Computed values

formula & system & functional & remark & result \\
\hline
gaseous Ni(PMe3) & name: (trimethylphosphine)nickel & ωB97X-D3(BJ) & a ground state's spin is unsure & Ni-P distance 2.027 Å \\
Ru (hcp) sigma-7 (21-30)[0001] symmetric tilt boundary containing W & Γ = 1/0.61 atoms/nm² & RPBE & only its sign in r2SCAN was checked against measurements; the host has moments that may be an artifact & Rice-Wang change in the work of separation per solute atom (negative if embrittling) (solute left where the cleavage finds it) 0.46 eV \\
the first transition state in the aqueous oxidation of the Si-Si bond of Si(SiH3)3-SiH3 (a cluster model of silicon) by HO2⁻ & 3 further explicit waters, etchant at 1 mol/L, multistep oxidation; at this point: Si-O forms & ωB97M-V/SMD//B3LYP-D4 & - & Si-Si Wiberg bond order (bond to the leaving group) 0.97; intrinsic atomic orbital charge on the central Si -0.17 e; intrinsic atomic orbital charge on the leaving Si 0.47 e \\
cubic indium sesquioxide & O_i-O_i complex, charge 0, atom: In with 7 O at 2.16 to 2.22 Å, 2.2 Å from the defect & HSE06 ΔSCF on r²SCAN geometries & such values missed their lab check, which had only other elements & core-level In 3d binding-energy shift (relative to the same site in the perfect crystal) -0.04 eV; core-level In 3d binding-energy shift (relative to the mean over In's sites in the perfect crystal) -0.02 eV \\
the gas-phase reaction Sn(nacnac)2 → Sn(nacnac) + nacnac & nacnac: N,N'-dimethyl-2,4-pentanediiminato & ωB97M-V//PBE0-D3(BJ) & not checked against measurements & bond dissociation enthalpy at 298 K 298.2 kJ/mol; Gibbs energy of reaction at 298 K and 1 bar 225 kJ/mol; Gibbs energy of reaction at 500 K and 1 bar 176 kJ/mol; Gibbs energy of reaction at 700 K and 1 bar 129 kJ/mol \\
amorphous In-Ga-Zn-O (In:Ga:Zn = 1:1:2) & O atom (bonded to 1 In, 1 Ga and 2 Zn; to 1 In, 1 Ga and 1 Zn without the defect; 2.09 Å from the defect) at an O vacancy (charge +2; the missing O was bonded to 2 Ga and 1 Zn; nearest metals Ga at 1.7 Å, Zn at 1.9 Å, Ga at 1.9 Å, Zn at 3.3 Å and In at 3.3 Å) & r²SCAN & such values missed their lab check; a learned potential made the glass; the structure isn't a minimum in HSE06; includes a lasting rearrangement of the glass & quadrupole coupling C_Q of ¹⁷O 3.29 MHz; field-gradient asymmetry η 0.23 \\
bare TiSi2(001) in the C54 phase & reaction hexyne → C6H9* + H* (by C-H scission; hexyne = 3-hexyne), 1.57 nm² of surface per supercell & r²SCAN+rVV10 & this method missed its lab check on barriers; the adsorbed molecule has a nearly broken bond; the slab has a lower form & activation barrier (from the adsorbed state) 0.68 eV \\
gas-phase dissociation AlHMeCl → AlHCl + CH3 & - & CCSD(T)//ωB97X-D3(BJ) & not checked against measurements & bond dissociation energy at 0 K 3.53 eV \\
ZrO2 in the tetragonal P42/nmc phase with 6.25% lutetium and 6.25% tantalum substitution on the cation sublattice & cell and ions relaxed to zero stress, single Zr28Lu2Ta2O64 SQS cell & PBEsol & not checked against measurements & mean optical permittivity 5.55 \\
gaseous SiF3Cl & name: chlorotrifluorosilane & ωB97M-V//ωB97X-D3(BJ) & - & vertical ionization energy 13.27 eV; adiabatic ionization energy 12.57 eV; adiabatic electron affinity 0.09 eV \\
anatase TiO2 with 4 Ti replaced by Ge in a supercell of 8 formula units & single SQS, zero stress, space group P2221, ideal anatase axes with a ≤ b, single domain at 0 K and constant strain & r²SCAN+rVV10 with PBEsol's Born charges and ε∞ & this method missed its lab check & lowest principal static permittivity 14.3; middle principal static permittivity 21.5; highest principal static permittivity 23.6 \\
single Cu atom adsorbed on a pseudomorphic Mo bilayer on W(110) & - & PBEsol & not checked against measurements; the added element's arrangement is assumed & hopping diffusion barrier in the easiest direction 0.259 eV \\
clean copper (111) surface & reaction Ru(tmm)(CO)3 → Ru(tmm)(CO)2* + CO* (Ru(tmm)(CO)3 = tricarbonyl(trimethylenemethane)ruthenium) at a full inhibitor layer of pyridine (bound by pyridine → C5H4N* + ½ H2; 4.7 per nm²), less one molecule per cell,, 1.48 nm² of surface per supercell & r²SCAN+rVV10 & not checked against measurements; an unconfirmed saddle; the inhibitors move aside, over an unknown barrier & transition-state energy (relative to the separated reactants) 0.97 eV; activation barrier (from the adsorbed state) 1.56 eV; shift of the transition-state energy by the inhibitor (inhibited less uninhibited surface, each at its best site) 1.72 eV \\
interstitial H in the subsurface of Al/Sc-terminated Al3Sc(111) & most favorable subsurface site in the 2.15–4.3 Å depth range for the most weakly adsorbed atom at a coverage of 10.3 H atoms per nm² (9 per supercell), the rest left on the surface & rev-vdW-DF2 & - & largest displacement of a host atom (in the cell, from all its H atoms together) 0.22 Å; strain energy of the host lattice (in the cell, from all its H atoms together) 0.56 eV \\
the gas-phase dissociation SnF(OH)2⁺ → SnF(OH)⁺ + OH & - & ωB97M-V//ωB97X-D3(BJ) & not checked against measurements & dissociation energy at 0 K 3.17 eV \\
amorphous Si3N4 with 4.3 NH2 and 4.3 NH per nm² & reaction NH2* + pyrrole → NC4H4* + NH3, 1.16 nm² cell, gas at 10 Pa & transition-state theory on r²SCAN+rVV10 & this method missed its lab check on sticking probabilities; its edge-sharing tetrahedra may be unusually reactive; one patch of a glass that a learned potential made; the slab has a lower form; with estimated vibrations & log10 of the net rate per site in s⁻¹, ignoring competing reactions (150 °C) -11.5; log10 of the net rate per site in s⁻¹, ignoring competing reactions (250 °C) -9.4; log10 of the net rate per site in s⁻¹, ignoring competing reactions (350 °C) -7.9; log10 of the net rate per site in s⁻¹, ignoring competing reactions (450 °C) -6.9 \\